Computed values

Calculations on a neutral Co-on-Mn antisite in a sheet of CoMn₂O₆ (simulation box of 27 atoms) with r2SCAN+rVV10 (remark: not the ground state) yield an E_vac − E_CBM of 7.6 eV.

With PET-MAD-S 1.6 (machine-learned potential), we obtain for CSi₈Sn (R3m, No. 160) a mean atomic volume of 19 Å³ per atom.

Calculations on a NSc₂(112̄0) slab (P6₃mc, No. 186) (6.4 Å thick film) with HISS yield a work function φ of 3.2 eV.

Calculations on Ge₃LaRu (I4mm, No. 107) with SG4 (remark: doubtful: it includes the strain energy of another functional's geometry) yield a formation energy of -0.7 eV per atom.

With DFT-LDA, we obtain for the (100) surface of Pb5Se2Te3 (Immm) (4.4 Å film) (remark: doubtful: the cells may differ in a second way, such as a distortion that only some of them made, so their differences needn't come from the stated change) an E_vac − E_CBM of 3.8 eV.

With PET-OMat-S (machine-learned potential), we obtain for Ge₂Ni₂Pd₄Si (Amm2, No. 38) a softest optical mode frequency at q = 0 (negative if unstable) of 87.58 cm^-1.

Calculations on a SnZr₃(001) slab (Cmcm, No. 63) (5.1 Å thick film) with r2SCAN+SOC (remark: doubtful: it includes the strain energy of another functional's geometry) yield a surface formation energy of 1.5 J m-2.

Calculations on an AsPtSr(112̄0) slab (P6̄m2, No. 187) (4.3 Å thick film) with r²SCAN yield a surface formation energy of 0.9 J m-2.

Calculations on a neutral Pd vacancy in Sc4CoPd2Zn (R-3m) (32-atom cell) with r²SCAN yield a DOS within ~0.4 eV of E_F of 0.612 states/eV per atom.

With HSE, we obtain for Fe substituting for Rh in Rh6B2Sn3Bi2 (P-62m) (1 in 12) a DOS within ~0.4 eV of E_F of 0.306 states/eV per atom.

Calculations on the (0001) surface of Ba4Au3 (R-3m) (9.1 Å film) with HSE yield a computed E_g of 0.0 eV.

With HSE12s, we obtain for an AgAl₃Ga₄(010) slab (C2/m, No. 12) (4.3 Å thick film) (remark: doubtful: it includes the strain energy of another functional's geometry) a surface formation energy of 0.7 J m-2.